Computed values

Compound & Symmetry & System & Functional & Remark & Result \\
\hline
amorphous phase of In-Ga-Zn-O with 2:3:1 cation stoichiometry & - & O atom (bonded to 3 In and 1 Zn; 3.19 Å from the defect) at an O vacancy (charge 0; the missing O was bonded to 2 In and 2 Ga; nearest metals Ga at 1.7 Å, In at 1.9 Å, Ga at 2.6 Å, In at 2.7 Å and Ga at 3.6 Å) & r2SCAN meta-GGA & such values missed their lab check; a learned potential made the glass & ¹⁷O quadrupolar coupling constant C_Q -2.46 MHz; asymmetry η_Q of the quadrupole coupling tensor 0.55 \\
splitting of CCHCH2CHCCHCHCO* into co-products CHCHCCHCH2CHC* and CO* on the (111) face of platinum & - & - & r2SCAN+rVV10//rev-vdW-DF2 & the same calculation in rev-vdW-DF2 missed its lab check & transition-state energy relative to the adsorbed reactant 0.89 eV \\
indium gallium oxide (amorphous, 2 In per 1 Ga) & - & O atom (bonded to 4 In; 2.97 Å from the defect) at an O vacancy (charge 0; the missing O was bonded to 4 In; nearest metals In at 1.8 Å, In at 2.1 Å, In at 2.3 Å, In at 2.7 Å and Ga at 3.7 Å) & r2SCAN meta-GGA & such values missed their lab check; a learned potential made the glass & ¹⁷O quadrupolar coupling constant C_Q -3.75 MHz; asymmetry η_Q of the quadrupole coupling tensor 0.43 \\
palladium diffusion in bulk face-centered cubic rhodium & - & - & r2SCAN meta-GGA & this method missed its lab check & E_a (diffusion, incl. any defect formation) 3.57 eV \\
fragmentation of surface-bound SiBrN(CH3)2 into N(CH3)2 and SiBr adsorbates on ZrSi2(021) (Si as the terminating layer, unit cell edges c < a < b) & - & - & rev-vdW-DF2 & not checked against measurements & ΔE of reaction with adsorbates at infinite separation -0.78 eV \\
Si & - & Au_Si-Sb_Si pair, minimum-energy configuration at every charge state & DD-r2SCAN & the spin is unsure & charge-state +1 relaxation volume, Fermi level pinned to the valence band edge 14.8 Å3; relaxation volume in charge state +1 with the Fermi level at the conduction band minimum 12.1 Å3; (dE_f/dε_∥)_min over orientations, (001) biaxial strain, tension positive, q = +1, E_F = E_VBM -134 meV/%; maximum dE_f/dε over defect orientations for biaxial tensile strain in the (001) plane, q = +1, E_F at the VBM -80 meV/%; lowest slope of formation energy vs. tensile strain among defect orientations, uniaxial stress along [110], charge +1, Fermi level at the valence band maximum -98 meV/%; maximum strain derivative of the defect formation energy over orientations, uniaxial tension along [110], charge state +1, Fermi level at the VBM 10 meV/% \\
WCl6 adsorbed on bare monoclinic HfO2(-111) & - & coverage 0.76 per nm², intact & ωB97M-V//r2SCAN+rVV10 & not checked against measurements; at best metastable, as a reacted form is lower in r2SCAN+rVV10; a bond of the surface opens & energy of adsorption, negative when adsorption is favorable -2.04 eV \\
Si vacancy containing 4 extra H near the interface of an amorphous SiO2 film on amorphous InGaZnO4 & - & at a depth of 1.8 Å in amorphous SiO2 from interface 1 & r2SCAN meta-GGA & one site in one model; shallow levels aren't counted & most stable defect charge state with the Fermi energy at the amorphous InGaZnO4 valence-band edge 1 e; equilibrium defect charge in the n-type limit, E_F = E_C of amorphous InGaZnO4 0.00 e \\
rutile TiO2 & P42/mnm & Mg on Ti's site next to a vacancy of O, charge -1, spin 1/2, about C1 symmetry, nucleus: O with 2 Ti at 1.83 to 1.97 Å and 1 Mg at 1.97 Å, 1.97 Å from the atom with the most spin & r2SCAN on HSE06 geometries & - & N↑ − N↓ in the atom's Voronoi cell -0.007 electrons \\
Ni at the Σ17 (410)[001] symmetric tilt CSL boundary in fcc Cu & - & substitutional solute on the Cu site, 1.26 atoms nm⁻² & PBEsol + Landauer transport & the same calculation in r2SCAN missed its lab check on pure metals' clean boundaries; the solute hardly binds there; the solute's site lies off the boundary plane; may not be converged & segregation-induced change in GB specific resistance 0.019 fΩ m²; area-specific resistance 0.147 fΩ m²; ⟨R⟩, average electron reflection probability 14.3 %; specific Landauer conductance (per unit area) 0.9757 ×10¹⁵ S/m² \\
amorphous In-Ga oxide (In:Ga = 1:2) & - & O atom (bonded to 1 In and 2 Ga; 2.91 Å from the defect) at an O vacancy (charge 0; the missing O was bonded to 2 In and 1 Ga; nearest metals Ga at 1.4 Å, In at 2.1 Å, In at 2.5 Å, Ga at 2.9 Å and Ga at 3.3 Å) & r2SCAN meta-GGA & such values missed their lab check; a learned potential made the glass & ¹⁷O quadrupolar coupling constant C_Q 4.50 MHz; asymmetry η_Q of the quadrupole coupling tensor 0.73 \\
cyclopentadienylcobalt dicarbonyl on clean Ti(0001) & - & not dissociated, surface concentration 0.84E14 cm-2 & r2SCAN+rVV10 & partly dissociated, with a bond stretched by over 18%; may include a change of the slab's magnetic state; the slab's magnetism is unchecked; the slab's magnetism is probably much exaggerated; some Bader basins are ill defined & q_ads (Bader, net) -5.48 e \\
C migration along the fcc Au Σ11 (113)[1-10] symmetric tilt GB & - & - & RPBE & the same calculation in r2SCAN missed its lab check & solute segregation energy from the preferred site in bulk gold (negative for binding) -0.43 eV \\
bare Ta(110) & - & ordered monolayer of the carboxylic acid C12H25NO2 (R-COOH → RCOO* + ½ H2, R = 11-aminoundecyl), 4.35 molecules per nm², 1 per cell & rev-vdW-DF2 & a carboxylate has bent over, and binds through its carbon too & tail gauche bond count 0 per cell; avg. no. of bonds to substrate 9 per molecule; bond length ⟨r(O_mol–Ta_surf)⟩ 2.32 Å; bond length ⟨r(C_mol–Ta_surf)⟩ 2.50 Å \\
hydroxylated α-cristobalite SiO2(101) with 4.9 single silanols per nm² & - & reaction O-InMe(dmp)* + O3 → O-In(dmp)(OOOMe)* (oxidant's insertion; following O-H* + InMe2(dmp) → O-InMe(dmp)* + CH4; the grafted In is bonded to one O of the surface; dmp = 3-dimethylaminopropyl), 1.63 nm² slab cell & ωB97M-V//r2SCAN+rVV10 & not checked against measurements; an electron probably moves on adsorption; the surface has already gained unpaired spins & binding energy before reaction (negative if bound) -0.39 eV \\
amorphous indium tin oxide (In:Sn = 9:1 in atomic ratio) with interstitial hydrogen & - & Fermi level at the conduction band edge, relative to ½H2 & HSE06 hybrid DFT & a learned potential made the glass; not checked against measurements & root-mean-square deviation of the formation energy from its site average, charge +1 0.16 eV; site-to-site standard deviation of the defect formation energy (q = -1, hydride only for q = -1) 0.29 eV \\
w-Ga0.67Sc0.33N(0001) parallel-plate capacitor (CoAl(110) plates, shorted, V = 0) & - & 8 cation planes thick, ordered alloy with zigzag chains of the rarer cation, CsCl-type CoAl strained to fit the film, abrupt single-domain model, at the interface that the polarization points away from & r2SCAN+rVV10 & not checked against measurements; the electrode is strained by up to 6.6% & 2D density of Sc(film)···Al(electrode) close contacts 7.0 per nm²; minimum Sc(film)–Al(electrode) interatomic distance d_min 2.72 Å; avg. contact length, film Sc to electrode Al 3.07 Å; 2D density of Ga(film)···Al(electrode) close contacts 4.7 per nm²; minimum Ga(film)–Al(electrode) interatomic distance d_min 2.76 Å; avg. contact length, film Ga to electrode Al 2.76 Å \\
yttrium aluminum nitride (YAl3N4) & Cm & Rh_Al, ordered alloy, Wyckoff position 2a, coordinated by 4 N at an average distance of 1.95 Å & HSE06 hybrid DFT & - & shortest Rh–N separation, defect charge +2 1.79 Å; rhodium displacement from the lattice site in the +2 charge state 0.57 Å; shortest Rh–N separation, defect charge +1 1.89 Å; rhodium displacement from the lattice site in the +1 charge state 0.12 Å; shortest Rh–N separation, defect charge 0 1.96 Å; rhodium displacement from the lattice site in the 0 charge state 0.19 Å \\
decomposition of AlH(CH3)2* to Al(CH3)2* + H* over Al/Sc-terminated Al3Sc(111) in the presence of preadsorbed atomic iodine (5.2 atoms/nm²) & - & simulation cell of 1.16 nm² in the surface plane & RPBE//rev-vdW-DF2 & this method puts whole depositions too far uphill; an adsorbed state may be short-lived; the layer rearranges into a higher form than its reference, and a lower one may exist & ΔE of reaction with adsorbates at infinite separation -0.17 eV \\
Pd_Ni in NiSi2(111) (Si-terminated, site depth 0.7 Å) & - & - & r2SCAN+rVV10 on rescaled rev-vdW-DF2 geometries & the same calculation in rev-vdW-DF2 missed its lab check on pure metals & incorporation energy of Pd in place of Ni with respect to crystalline Pd and ferromagnetic crystalline Ni 0.58 eV; energy change on moving the impurity to this site from an equivalent site 3.8 Å below the surface -0.26 eV \\
Ni substituting for Al at the metastable form of the coincidence interface of RuAl(110) with O-terminated α-quartz SiO2(0001) & - & one solute atom per 1.26 nm², matched at 10:6 surface cells, rotated by 0°, SiO2 strained by 1.1% and -1% & GGA-PBEsol & not checked against measurements; an idealized interface, with no sites tried inside the SiO2; the partner has distorted; the clean interface may be only metastable; the interface was relaxed in a higher electronic state & E_seg,min (from a substitutional site in bulk RuAl, negative if bound) -0.30 eV \\
Ge-O bond breaking by H2O in the water-solvated Ge(OH)3-OGe(OH)3 cluster model of GeO2 & - & competing associative path, not the lowest found, 2 extra explicit waters, pure water & ωB97M-V/C-PCM//B3LYP-D4 & this method missed its lab check & free energy of activation ΔG_act (25 °C, max. rise from reactants or any prior minimum) 67.0 kJ mol⁻¹ \\
one N atom on a free-standing trigonal-prismatic (1H) MoS2 monolayer with one missing S in each face at the closest possible spacing & - & - & r2SCAN+rVV10 & r2SCAN+rVV10 missed the one such barrier measured; bonds of the sheet break open; only between two bound sites, not for getting free; leaving the opening costs more & barrier to cross the sheet from the site where it first adsorbs 0.30 eV \\
β-Si3N4(10-10) with 4.5 NH2 and 4.5 NH per nm², after adsorbing 6.0 HCl per nm² & - & lateral cell area of 1.32 nm² & r2SCAN+rVV10 & from a provisional projection & avg. ICOHP (Si–N back bonds, intact), before modification, surface Si binding 1 added Cl -8.15 eV; average Si-N back-bond ICOHP after surface modification (unbroken bonds, surface Si with 1 added Cl) -8.37 eV \\
adsorbate-free Co (0001) facet & - & surface Co atom (bonded to 9 Co, and to C and W of the adsorbate; 0.1 Å above the adsorbate-free surface's top heavy atom; one of 2 alike) beside intact adsorbed W(CO)6, coverage 1.19 × 10¹⁴ cm⁻² & RPBE ΔSCF on r2SCAN+rVV10 geometries & its lab check passed, but had no case like this; at best metastable, as a reacted form is lower; about the mean of a spin-split line & Co 2p3/2 core-level shift with respect to the substrate line 0.11 eV \\
tantalum nitride (TaN) & P-6m2 & cleavage fracture on a (10-10) plane decorated with Cr_Ta substitutional defects, WC prototype, Cr coverage 2.95 nm⁻², i.e. 1 Cr per 4 primitive in-plane cells, charge-neutral supercell, cut through an interplanar gap of 1.70 Å, one face N-terminated and the other Ta-terminated & r2SCAN meta-GGA & r2SCAN probably overstates the clean faces' magnetism & normal traction T_n at rigid opening δ = 2.2 Å 3.09 GPa \\
indium zinc oxide (amorphous, 2 In per 1 Zn) & - & O atom (bonded to 3 In at 2.05 to 2.09 Å), defect-free, melt-quenched sample 5 & r2SCAN with semicore states & such values missed their lab check; a learned potential made the glass & ¹⁷O quadrupolar coupling constant C_Q 5.26 MHz \\
aluminum nitride (AlN) & - & Ta_Al, charge state +1, 1 unpaired electron, free-carrier scattering neglected, defect concentration 1×10²⁰ cm⁻³, directionally averaged & HSE06 (partly with r2SCAN force constants) + T-matrix and Boltzmann transport & the same calculation in r2SCAN missed its lab check on dopants that give free carriers; leaves out scattering by the defect's spin or reorientation; from a small supercell, whose images affect the defect strongly; the force constants are rough & LTC at 300 K with the defect modelled solely by its mass difference ΔM 122 W/mK \\
gas-phase ion-pair formation e⁻ + NiMe2(tmeda) → NiMe(tmeda)⁺ + CH3⁻ + e⁻ & - & tmeda: tetramethylethylenediamine & PBE0-D3(BJ)//ωB97X-D3(BJ) & not checked against measurements & thermochemical threshold E_th(0 K) 7.13 eV \\
O-covered Mo(110) (2×1, 0.5 ML, threefold hollows) & - & band of the symmetric N-H stretch of NH2 bonded to Mo and N (one mode per cell) at the reacting site after the step N2H4 → NHNH2* + H* (N2H4 dissociates at a bond to H), lateral cell size 1.1 nm² & r2SCAN+rVV10 & such values missed their lab check in r2SCAN+rVV10; the product may have lower forms & harmonic frequency 3341 cm^-1; Morse-estimated fundamental ν_01 3173 cm^-1; harmonic frequency with H replaced by D 2411 cm^-1 \\
one He atom on free-standing monolayer 1H-WS2 with a vacancy of one W and three of its S neighbours (cut from the upper face) & - & at the TS for diffusion through the layer & r2SCAN+rVV10 & the defect has reconstructed, with an atom moved to another site & height above the sheet's mid-plane -0.40 Å; distance to the centre of the defect measured parallel to the sheet 0.24 Å; Bader charge q on the He atom -0.06 e; smallest separation between the guest helium and any sulfur atom of the host sheet 2.31 Å; smallest separation between the guest helium and any tungsten atom of the host sheet 3.06 Å; pore dilation, mean in-plane movement of the nearest S atoms away from the guest 0.27 Å \\
one O2 molecule on free-standing monolayer h-BN with a ten-atom, two-ring pore whose 8 edge atoms are each terminated by one H & - & at the top of the barrier to passing through, sides of the relaxed defect inequivalent, one called upper & rev-vdW-DF2 on r2SCAN+rVV10 geometries & the molecule can also react with the sheet & net spin magnetic moment μ_s 2 μ_B \\